Relaxed structures from a DFT study of interstitial Na at the threading mixed (a+c) dislocation in AlN (P63mc)

They can include metastable forms and reference structures, such as a clean host or a free molecule. Learned potentials proposed many of the starting structures, and made any amorphous part.

The defect in the dipole's cell (Al336N336Na, charge -3), relaxed in r2SCAN:
673
Lattice="18.421 -18.8895 1.8583 18.7425 18.8895 -2.6399 0 0 9.9566" pbc="T T T"
N 21.309 8.991 -1.515
N 22.9 11.657 -1.515
N 16.683 11.81 -1.469
Al 27.479 7.234 -1.363
N 19.831 11.722 -1.402
Al 25.932 9.85 -1.237
Al 13.466 9.987 -1.25
N 21.616 14.385 -1.227
N 18.556 14.476 -1.167
Al 24.435 7.2 -1.06
Al 26.076 4.558 -1.025
Al 15.096 7.237 -1.045
Al 22.87 9.874 -0.978
Al 16.629 9.974 -0.978
Al 24.463 12.52 -0.984
Al 18.248 7.24 -0.902
Al 21.362 7.211 -0.908
Al 19.774 9.921 -0.886
Al 27.913 1.985 -0.811
Al 16.826 4.538 -0.822
Al 19.953 4.532 -0.784
Al 23.038 4.517 -0.845
Al 21.406 12.583 -0.788
Al 18.294 12.664 -0.771
Al 15.175 12.827 -0.844
N 15.428 14.661 -0.766
N 17.411 17.271 -0.829
Al 24.843 1.835 -0.698
Al 34.519 1.069 -0.565
Al 31.38 1.212 -0.649
Al 18.669 1.836 -0.599
Al 21.758 1.825 -0.627
Al 32.843 -1.498 -0.489
Al 29.578 -0.579 -0.503
Al 20.133 15.316 -0.514
Al 17.07 15.441 -0.446
N 31.919 4.723 -0.193
Al 18.992 18.066 -0.18
Al 28.407 -3.541 -0.144
Al 9.45 0.458 -0.062
Al 33.42 3.718 -0.024
N 7.09 4.398 -0.02
Al 6.57 0.782 0.078
Al 3.519 0.882 0.105
Al 30.229 -6.217 0.297
Al 13.169 -3.674 0.251
N 8.806 7.055 0.254
N 10.341 9.83 0.339
Al 5.429 3.536 0.402
N 29.009 4.622 0.41
N 10.368 4.249 0.455
N 27.447 7.235 0.518
Al 8.618 3.426 0.596
N 11.948 7.087 0.594
N 25.901 9.873 0.648
Al 11.757 -6.373 0.738
N 8.731 -4.673 0.666
Al 7.172 6.188 0.678
N 13.496 9.924 0.667
N 7.174 -7.282 0.826
Al 30.6 3.815 0.791
N 24.42 7.203 0.828
N 13.671 4.409 0.934
N 26.064 4.544 0.857
N 15.117 7.198 0.871
N 16.666 9.923 0.928
N 22.856 9.887 0.915
N 24.425 12.558 0.903
Al 10.245 -9.025 1.015
Al 10.278 -3.875 1.032
N 23.046 4.506 1.049
Al 10.351 6.111 0.999
Al 29.03 6.376 0.956
N 18.268 7.214 1.001
N 21.367 7.205 0.989
N 19.782 9.917 1.016
N 27.921 1.932 1.083
N 16.847 4.505 1.086
N 19.971 4.512 1.117
Al 11.914 8.962 1.1
Al 27.471 8.99 1.081
N 15.16 12.648 1.054
N 21.391 12.606 1.111
N 18.306 12.659 1.137
Al 8.742 -6.421 1.237
N 5.853 -4.58 1.206
N 31.37 1.468 1.243
N 24.855 1.815 1.201
Al 13.486 11.784 1.24
N 32.812 -1.356 1.349
N 34.546 1.174 1.333
N 12.499 1.615 1.32
N 15.597 1.772 1.298
N 18.687 1.813 1.303
N 21.774 1.807 1.273
Al 25.989 6.328 1.338
N 26.64 -0.858 1.431
N 29.58 -0.579 1.364
Al 27.648 3.724 1.418
Al 13.549 6.268 1.374
Al 15.061 9.048 1.407
Al 24.408 8.976 1.398
N 20.13 15.36 1.383
N 7.82 -1.972 1.524
N 20.49 -0.896 1.5
N 23.566 -0.9 1.463
Al 12.153 3.448 1.519
N 17.15 15.485 1.453
N 4.774 -1.83 1.646
N 11.32 -1.33 1.641
N 14.339 -0.985 1.634
N 17.416 -0.904 1.554
Al 24.622 3.623 1.64
Al 16.704 6.335 1.57
Al 19.833 6.323 1.626
Al 22.928 6.305 1.552
Al 18.212 9.028 1.57
Al 21.325 8.999 1.566
Al 16.705 11.725 1.599
Al 22.913 11.651 1.573
N 22.328 -14.385 1.728
N 19.197 -3.599 1.732
N 22.264 -3.611 1.678
N 25.344 -3.603 1.684
N 28.446 -3.536 1.745
N 1.721 -1.756 1.732
Al 15.314 3.598 1.695
Al 21.546 3.617 1.739
Al 19.825 11.708 1.678
N 18.975 18.12 1.711
N 19.22 -14.314 1.768
N 20.891 -6.311 1.846
N 23.992 -6.335 1.839
Al 7.403 -3.751 1.764
Al 32.392 -3.211 1.791
Al 34.434 -0.63 1.816
N 9.422 0.488 1.8
Al 26.463 0.972 1.838
Al 18.443 3.63 1.756
N 33.395 3.824 1.85
Al 15.551 14.519 1.802
N 16.16 -14.246 1.945
N 24.056 -11.754 1.91
N 20.919 -11.681 1.88
N 22.51 -9.028 1.904
N 27.112 -6.321 1.935
N 16.148 -3.62 1.863
Al 31.335 -0.449 1.897
Al 20.266 0.918 1.949
Al 23.358 0.916 1.903
Al 29.515 1.313 1.904
Al 18.568 14.439 1.919
Al 21.602 14.367 1.854
Al 18.873 -17.928 2.02
N 17.827 -11.629 2.006
N 25.64 -9.068 1.984
N 19.405 -8.983 1.961
N 17.814 -6.293 1.961
Al 4.431 -3.638 2.027
N 6.581 0.822 1.967
Al 14.121 0.848 2.002
N 3.543 0.915 2.003
Al 17.185 0.914 1.974
N 13.144 -3.751 2.116
Al 22.067 -1.795 2.138
Al 25.158 -1.777 2.114
Al 28.272 -1.694 2.098
Al 33.043 2.048 2.107
N 16.33 -8.96 2.156
N 14.762 -6.33 2.203
N 30.272 -6.285 2.204
Al 18.991 -1.788 2.187
Al 11.18 0.528 2.18
Al 20.435 17.1 2.176
Al 20.737 -15.281 2.252
N 14.771 -11.578 2.298
Al 20.758 -4.502 2.343
Al 23.84 -4.511 2.322
Al 15.93 -1.81 2.279
Al 6.372 -1.014 2.31
N 5.452 3.571 2.308
Al 17.405 17.21 2.257
Al 17.673 -15.221 2.355
Al 22.456 -12.62 2.428
Al 17.709 -4.494 2.447
Al 26.953 -4.474 2.373
Al 12.894 -1.962 2.406
Al 9.495 -1.48 2.351
Al 3.292 -0.909 2.388
Al 19.363 -12.567 2.481
Al 20.954 -9.902 2.507
Al 24.064 -9.95 2.517
N 13.256 -8.964 2.487
Al 19.371 -7.194 2.517
Al 22.454 -7.221 2.452
Al 25.572 -7.234 2.503
N 8.638 3.436 2.49
Al 17.881 -9.87 2.641
N 11.708 -6.339 2.616
Al 30.145 -4.383 2.599
N 30.445 3.711 2.577
N 7.19 6.2 2.585
Al 16.307 -12.521 2.693
N 11.722 -11.594 2.723
Al 27.199 -9.992 2.675
Al 16.325 -7.191 2.709
Al 28.708 -7.2 2.691
Al 14.704 -4.544 2.666
Al 8.203 1.597 2.661
Al 5.128 1.745 2.684
Al 2.058 1.826 2.714
N 10.154 -3.656 2.8
N 28.964 6.338 2.838
Al 14.831 -9.84 2.921
N 10.199 -8.998 2.896
Al 31.961 4.633 2.896
N 10.396 6.098 2.92
Al 13.285 -7.206 3.04
Al 7.088 4.363 3.045
N 11.934 8.919 3.016
N 27.424 8.965 2.965
Al 13.301 -12.464 3.112
N 8.691 -6.364 3.115
Al 11.705 -4.555 3.129
N 13.479 11.743 3.132
N 25.933 6.295 3.225
Al 11.78 -9.859 3.311
N 27.543 3.646 3.288
N 13.577 6.237 3.284
Al 8.775 7.05 3.317
N 15.086 9.021 3.321
N 24.373 8.958 3.287
N 12.134 3.448 3.411
N 22.89 6.279 3.448
Al 10.315 9.836 3.406
Al 10.259 -7.256 3.485
N 24.555 3.584 3.533
Al 10.396 4.28 3.534
Al 29.133 4.572 3.54
N 16.707 6.307 3.477
N 19.817 6.297 3.526
N 18.229 9.005 3.473
N 21.315 8.986 3.463
N 16.769 11.708 3.479
N 22.905 11.656 3.463
N 7.31 -3.663 3.628
N 15.295 3.568 3.601
N 21.5 3.584 3.638
Al 27.496 7.21 3.613
N 19.847 11.711 3.578
N 32.614 -3.14 3.726
N 34.435 -0.567 3.665
N 31.379 -0.432 3.741
N 26.395 0.927 3.743
N 18.412 3.598 3.661
Al 11.928 7.11 3.654
Al 25.939 9.842 3.742
Al 13.456 9.939 3.741
N 21.618 14.386 3.747
Al 8.852 -4.631 3.784
N 20.22 0.883 3.85
N 23.301 0.879 3.804
N 29.459 1.223 3.766
N 15.552 14.423 3.771
N 18.584 14.447 3.811
N 18.895 -17.885 3.921
Al 7.223 -7.269 3.923
N 4.383 -3.588 3.916
N 14.095 0.808 3.897
N 17.149 0.876 3.873
Al 15.099 7.222 3.939
Al 24.441 7.197 3.92
N 22.022 -1.828 4.038
N 25.117 -1.81 4.016
N 28.246 -1.726 4
N 33.046 2.096 3.979
Al 13.646 4.463 3.996
Al 26.088 4.553 3.956
Al 16.656 9.927 4.027
Al 22.874 9.872 4.001
Al 24.466 12.518 3.994
Al 15.161 12.604 4.007
N 18.946 -1.823 4.085
N 11.161 0.554 4.054
Al 23.041 4.517 4.133
Al 18.257 7.225 4.079
Al 21.366 7.208 4.071
Al 19.779 9.911 4.094
N 20.453 17.129 4.078
N 17.387 17.254 4.129
N 17.683 -15.166 4.246
N 20.755 -15.246 4.152
N 20.716 -4.528 4.24
N 23.796 -4.539 4.222
N 15.888 -1.852 4.174
Al 32.85 -1.376 4.183
N 6.325 -0.955 4.211
Al 27.877 1.978 4.218
Al 16.827 4.532 4.158
Al 19.956 4.528 4.195
Al 18.298 12.634 4.219
Al 21.41 12.582 4.192
N 22.462 -12.598 4.328
Al 5.866 -4.602 4.304
N 17.659 -4.524 4.338
N 26.889 -4.51 4.269
N 12.876 -2.02 4.283
N 9.44 -1.374 4.25
N 3.257 -0.855 4.286
Al 31.34 1.356 4.315
Al 24.835 1.835 4.281
N 19.36 -12.539 4.374
N 24.059 -9.951 4.421
N 20.94 -9.895 4.404
N 25.552 -7.257 4.411
N 19.337 -7.204 4.411
N 22.429 -7.233 4.352
Al 12.5 1.69 4.391
Al 15.582 1.809 4.373
Al 18.668 1.834 4.38
Al 21.756 1.824 4.352
N 17.855 -9.858 4.531
N 14.638 -4.581 4.548
N 29.959 -4.536 4.476
Al 23.558 -0.881 4.541
Al 26.647 -0.836 4.504
Al 29.646 -0.581 4.451
Al 34.542 1.101 4.466
Al 20.135 15.309 4.485
Al 17.08 15.4 4.525
N 16.292 -12.484 4.576
N 27.201 -10.021 4.587
N 28.678 -7.277 4.592
N 16.277 -7.204 4.596
Al 7.763 -2.046 4.625
Al 17.403 -0.878 4.633
Al 20.477 -0.878 4.579
N 8.157 1.663 4.551
N 5.097 1.795 4.581
N 2.029 1.874 4.61
Al 17.408 -16.968 4.657
Al 4.739 -1.862 4.726
Al 11.29 -1.209 4.737
Al 14.327 -0.939 4.711
Al 22.343 -14.415 4.805
N 14.788 -9.843 4.805
Al 19.188 -3.583 4.813
Al 22.251 -3.596 4.755
Al 25.332 -3.588 4.755
Al 28.456 -3.552 4.801
N 31.861 4.705 4.756
Al 18.959 18.05 4.802
Al 19.253 -14.346 4.854
N 13.225 -7.232 4.923
Al 20.888 -6.3 4.924
Al 23.982 -6.321 4.912
Al 9.45 0.457 4.916
Al 16.211 -14.283 5.042
N 13.249 -12.47 4.984
Al 24.05 -11.763 4.98
Al 20.931 -11.694 4.96
Al 19.416 -8.983 5.043
Al 22.507 -9.024 4.979
Al 17.82 -6.284 5.046
Al 27.104 -6.298 5
N 11.617 -4.635 4.996
Al 16.148 -3.595 4.951
Al 33.399 3.75 4.957
N 7.088 4.396 4.958
Al 17.858 -11.645 5.093
Al 25.626 -9.062 5.05
Al 6.571 0.782 5.057
Al 3.522 0.881 5.086
N 11.73 -9.879 5.193
Al 16.353 -8.966 5.247
Al 30.223 -6.251 5.206
Al 13.168 -3.676 5.23
N 8.8 7.047 5.232
Al 14.781 -6.315 5.299
N 10.326 9.81 5.318
Al 14.816 -11.613 5.399
N 10.201 -7.287 5.364
Al 5.428 3.535 5.381
N 10.364 4.241 5.431
N 29.047 4.56 5.399
N 27.454 7.218 5.49
Al 13.296 -8.985 5.582
N 8.732 -4.675 5.644
Al 8.616 3.422 5.574
N 11.937 7.065 5.571
N 25.904 9.866 5.625
Al 11.757 -6.376 5.717
Al 32.433 -3.388 5.658
Al 7.168 6.184 5.657
N 13.447 9.856 5.651
Al 11.781 -11.633 5.832
N 7.178 -7.287 5.804
N 26.085 4.524 5.84
N 24.428 7.195 5.807
N 15.08 12.37 5.806
Al 30.626 3.695 5.89
N 13.67 4.404 5.913
Al 29.035 6.334 5.922
N 15.116 7.186 5.851
N 16.68 9.888 5.929
N 22.859 9.884 5.893
N 24.424 12.556 5.882
Al 10.249 -9.031 5.996
Al 10.278 -3.878 6.01
N 32.819 -1.501 6.047
N 23.052 4.503 6.027
Al 10.343 6.098 5.978
N 18.275 7.205 5.984
N 21.37 7.204 5.968
N 19.783 9.916 5.995
N 31.226 1.85 6.091
N 27.949 1.871 6.111
N 16.848 4.502 6.066
N 19.974 4.509 6.096
Al 11.887 8.927 6.089
Al 27.474 8.976 6.056
N 21.385 12.603 6.089
N 18.27 12.653 6.125
Al 8.744 -6.424 6.216
N 5.855 -4.581 6.184
N 24.856 1.809 6.181
Al 13.443 11.73 6.177
N 29.674 -0.7 6.345
N 12.498 1.613 6.299
N 15.596 1.771 6.276
N 18.687 1.812 6.282
N 21.774 1.806 6.252
Al 25.999 6.315 6.315
N 23.561 -0.9 6.44
N 26.633 -0.865 6.405
N 34.489 1.129 6.361
Al 27.676 3.681 6.405
Al 13.546 6.262 6.352
Al 15.05 9.045 6.378
Al 24.411 8.972 6.375
N 20.135 15.354 6.375
N 17.2 15.58 6.362
N 7.819 -1.973 6.503
N 17.414 -0.905 6.532
N 20.488 -0.896 6.478
Al 12.151 3.445 6.498
Al 16.705 6.333 6.549
Al 22.931 6.303 6.53
Al 21.326 9 6.544
N 17.387 -16.916 6.554
N 4.771 -1.829 6.626
N 11.319 -1.331 6.619
N 14.339 -0.986 6.613
Al 24.629 3.618 6.616
Al 19.837 6.32 6.606
Al 18.218 9.021 6.554
Al 22.909 11.65 6.55
Al 16.626 11.737 6.552
Na 15.326 14.481 6.639
N 22.327 -14.386 6.706
N 19.223 -14.309 6.748
Al 7.405 -3.752 6.742
N 19.193 -3.599 6.71
N 22.253 -3.611 6.655
N 25.311 -3.605 6.658
N 28.333 -3.542 6.693
Al 15.314 3.597 6.673
Al 18.444 3.629 6.735
Al 21.55 3.616 6.718
Al 19.804 11.715 6.651
N 18.963 18.138 6.695
N 20.888 -6.311 6.824
N 23.984 -6.336 6.818
N 16.146 -3.62 6.842
Al 34.32 -0.726 6.765
N 9.421 0.488 6.778
Al 26.463 0.959 6.823
Al 29.622 1.155 6.842
N 33.379 3.844 6.836
Al 21.6 14.363 6.836
N 16.159 -14.235 6.927
N 24.054 -11.757 6.888
N 20.919 -11.681 6.859
N 19.403 -8.982 6.939
N 22.508 -9.029 6.882
N 17.812 -6.294 6.939
N 27.096 -6.325 6.916
N 6.579 0.822 6.946
Al 20.266 0.918 6.928
Al 23.358 0.915 6.883
Al 18.51 14.471 6.88
Al 18.876 -17.934 7.002
N 17.826 -11.626 6.984
N 25.634 -9.074 6.96
Al 4.431 -3.639 7.006
Al 31.261 -1.424 7.042
Al 14.121 0.847 6.98
N 3.537 0.914 6.982
Al 17.184 0.914 6.953
Al 32.948 2.059 7.043
N 16.326 -8.963 7.134
N 30.222 -6.328 7.114
N 13.142 -3.751 7.094
Al 22.062 -1.795 7.115
Al 25.146 -1.781 7.088
Al 28.233 -1.709 7.051
Al 20.424 17.103 7.145
Al 20.736 -15.281 7.231
N 14.759 -6.331 7.182
N 31.286 -3.356 7.188
Al 18.989 -1.788 7.165
Al 11.178 0.527 7.159
Al 17.396 17.2 7.214
Al 17.674 -15.21 7.339
N 14.761 -11.585 7.28
Al 20.751 -4.503 7.322
Al 23.818 -4.514 7.299
Al 26.88 -4.484 7.349
Al 29.858 -4.496 7.335
Al 15.929 -1.811 7.257
Al 9.494 -1.481 7.33
Al 6.37 -1.014 7.289
N 5.45 3.571 7.287
Al 22.454 -12.622 7.407
Al 22.448 -7.223 7.43
Al 17.706 -4.494 7.426
Al 12.893 -1.963 7.384
Al 3.285 -0.91 7.368
Al 19.362 -12.565 7.46
Al 24.059 -9.953 7.495
Al 20.952 -9.903 7.486
N 13.251 -8.966 7.465
Al 19.368 -7.194 7.495
Al 25.56 -7.243 7.478
N 8.636 3.436 7.468
Al 17.879 -9.868 7.619
N 11.706 -6.34 7.595
Al 14.703 -4.544 7.644
Al 8.201 1.597 7.641
N 7.191 6.202 7.565
Al 16.306 -12.515 7.673
N 11.715 -11.598 7.706
Al 27.186 -10.002 7.654
Al 16.323 -7.192 7.687
Al 28.688 -7.229 7.66
Al 5.124 1.745 7.663
Al 2.045 1.82 7.69
N 30.436 3.847 7.674
N 10.153 -3.657 7.778
N 28.937 6.387 7.802
Al 14.825 -9.844 7.898
N 10.198 -9 7.875
Al 31.973 4.692 7.9
N 10.396 6.102 7.901
N 27.415 8.98 7.941
Al 13.283 -7.208 8.019
Al 7.087 4.364 8.023
N 11.933 8.932 8.007
Al 13.284 -12.489 8.082
N 8.69 -6.365 8.093
Al 11.704 -4.556 8.107
N 13.476 11.815 8.117
N 25.928 6.299 8.205
Al 11.776 -9.864 8.293
N 27.536 3.653 8.27
N 13.576 6.243 8.263
Al 8.777 7.055 8.297
N 15.076 9.041 8.293
N 24.37 8.961 8.266
N 12.135 3.45 8.39
N 22.886 6.28 8.426
Al 10.319 9.852 8.39
Al 10.257 -7.258 8.464
N 24.551 3.582 8.51
Al 10.4 4.285 8.516
Al 29.078 4.648 8.512
N 16.703 6.316 8.455
N 19.811 6.305 8.506
N 18.213 9.034 8.457
N 7.31 -3.664 8.606
N 15.295 3.571 8.58
N 18.41 3.601 8.639
N 21.498 3.585 8.617
Al 11.931 7.121 8.636
N 34.324 -0.661 8.672
N 26.411 0.923 8.724
N 29.524 1.197 8.734
Al 8.851 -4.633 8.763
N 31.358 -0.64 8.765
N 20.222 0.884 8.828
N 23.306 0.879 8.784
N 18.877 -17.897 8.899
Al 7.222 -7.274 8.9
N 4.383 -3.591 8.895
N 14.096 0.809 8.875
N 17.15 0.877 8.851
N 32.999 2.059 8.936
N 22.02 -1.828 9.016
N 25.111 -1.813 8.993
N 28.224 -1.744 8.968
N 11.161 0.555 9.033
Al 13.646 4.467 8.974
N 20.75 -15.25 9.13
Al 31.354 -3.455 9.113
N 18.946 -1.823 9.063
N 17.673 -15.178 9.227
N 20.715 -4.528 9.219
N 23.794 -4.54 9.202
N 15.888 -1.851 9.152
N 9.44 -1.374 9.228
N 6.324 -0.955 9.189
N 22.461 -12.599 9.307
N 22.428 -7.235 9.331
Al 5.866 -4.604 9.282
N 17.66 -4.523 9.317
N 26.881 -4.514 9.258
N 29.887 -4.536 9.286
N 12.876 -2.018 9.261
N 3.254 -0.855 9.264
N 19.359 -12.543 9.353
N 24.059 -9.952 9.4
N 20.94 -9.896 9.383
N 25.55 -7.261 9.387
N 19.337 -7.204 9.389
Al 12.5 1.691 9.368
Al 15.582 1.811 9.351
N 17.856 -9.857 9.509
N 14.639 -4.579 9.526
Al 23.555 -0.881 9.521
Al 26.632 -0.836 9.493
N 8.157 1.664 9.53
Al 17.377 -16.988 9.63
N 16.295 -12.481 9.557
N 27.204 -10.013 9.568
N 16.279 -7.2 9.573
N 28.696 -7.245 9.579
Al 7.762 -2.046 9.603
Al 17.403 -0.877 9.611
Al 20.476 -0.877 9.557
N 5.096 1.796 9.559
N 2.026 1.877 9.587
Al 22.25 -3.596 9.736
Al 25.322 -3.587 9.744
Al 4.736 -1.862 9.703
Al 11.29 -1.208 9.716
Al 14.328 -0.938 9.689
Al 19.246 -14.353 9.831
Al 22.34 -14.417 9.782
N 14.792 -9.83 9.781
Al 19.188 -3.582 9.792
Al 20.931 -11.696 9.939
N 13.226 -7.228 9.901
Al 20.888 -6.301 9.903
Al 23.98 -6.323 9.892
Al 16.149 -3.593 9.929
Al 16.207 -14.283 10.017
N 13.255 -12.436 9.959
Al 24.049 -11.764 9.959
Al 25.624 -9.063 10.032
Al 19.417 -8.982 10.022
Al 22.507 -9.026 9.958
Al 17.822 -6.282 10.024
Al 27.093 -6.306 9.985
N 11.617 -4.632 9.974
Al 17.861 -11.644 10.072
N 11.729 -9.865 10.173
Al 16.357 -8.96 10.224
N 10.199 -7.28 10.343
Al 14.782 -6.312 10.277
Al 14.824 -11.596 10.371
Al 13.297 -8.979 10.56
Al 11.773 -11.62 10.799
N 17.37 -16.933 11.521
